DFT results

Compound  Space group  Method  Result
ScMoN2  R-3m  HSE06 hybrid DFT  max. abs. magnetic moment per Mo atom (within atomic spheres) 0.88 μB
Ag6(AsF6)F6  R-3  r2SCAN meta-GGA  C15 0.7 GPa
CuAsSe2  Pna21  r2SCAN meta-GGA  magnitude of CQ(As) 101 MHz; highest nuclear quadrupole resonance frequency of arsenic 53.0 MHz
Ba2AgAs  R-3m  r2SCAN+rVV10 shifted to the HSE06 gap  refractive index for 589 nm light polarised normal to the c axis 4.12; n (E ∥ c, λ = 589 nm) 4.19